DFT results

the Ti12Cr12C5(1 1 0) surface in F-43m was studied in r2SCAN, where its electron work function equals 3.9 eV.
Within the RPA on the rivals' mixture (on r2SCAN's orbitals), TeS5 in C2 is found to have a RPA energy with respect to decomposition products of 51 meV atom⁻¹.
TiRuTeO7 in C2221 was studied in r2SCAN+rVV10, where its calculated band gap Eg equals 0.6 eV.
ruthenium(VI) oxide (RuO3) in Ama2 was studied in r2SCAN, where its maximum magnetic moment on an individual atom equals 0.52 Bohr magnetons, its saturation magnetisation μ_0M_s equals 0.00 T and its FM stabilisation energy against the most favourable competing order equals -107.5 meV per magnetic atom.